Computed values

According to r2SCAN+rVV10, orthorhombic KCuBeSiSe<sub>4</sub> (Ama2, orthorhombic) has a volume of 23.7 Å³ per atom. According to r2SCAN+rVV10, orthorhombic Ca<sub>2</sub>SnO<sub>4</sub> (Pbam, orthorhombic) has a formation energy of -2.80 eV per atom. According to DFT-r2SCAN, rhombohedral B<sub>2</sub>S<sub>3</sub> (R-3c, rhombohedral) has a magnetic moment of 0.00 μB per atom. At the DFT-r2SCAN level, tetragonal TiB<sub>2</sub> (I4<sub>1</sub>/amd, tetragonal) shows a magnetic moment of 0.00 μB per atom. According to DFT-PBEsol, orthorhombic ordered Hf<sub>0.5</sub>Ti<sub>0.5</sub>Si<sub>2</sub> (Amm2, orthorhombic) has a ratio of the highest to the lowest resistivity by direction of 2.94, a phonon-limited resistivity at 300 K along the best direction of 14.41 μΩ cm and a resistivity at 300 K of a square wire 8 nm wide of 36.6 μΩ cm. At the r2SCAN+D4 level, monoclinic HAsO<sub>2</sub> (P2<sub>1</sub>/c, monoclinic) shows a calculated band gap of 4.19 eV. According to DFT-r2SCAN, hexagonal Cs<sub>4</sub>Cd<sub>3</sub> (P6<sub>3</sub>/m, hexagonal) has a volume of 72.1 Å³ per atom. According to DFT-PBEsol, Nd4Ti3O12 (R-3) has an electronic permittivity of 6.03, a lowest optical vibration at Γ of 75 cm⁻¹, a highest vibration at Γ, with the longitudinal shift of 757 cm⁻¹ and a mean frequency of the polar vibrations of 112 cm⁻¹.